Crystal & System & Method & Remark & ΔE$_{seg}$, most stable site, referenced to the like site in bulk CoSi$_2$ (negative for binding) [eV] \\
\hline
Σ5 (310)[001] symmetric tilt grain boundary in fluorite CoSi$_2$ with Mn at the Co site & number of solute atoms per unit GB area = 1.12 nm⁻² & PBEsol & not checked against measurements; a lower structure may exist & -1.03 \\